We ran PET-OMAD-S (machine-learned potential) on Ti$_{2}$InN (titanium indium nitride) (space group #160) (-1.5% (11$\bar{2}$0) biaxial strain) and found that its strain-induced change in total energy is 5.614 meV atom⁻¹ and its half-trace of the in-plane stress tensor (compression negative) is -4.329 GPa.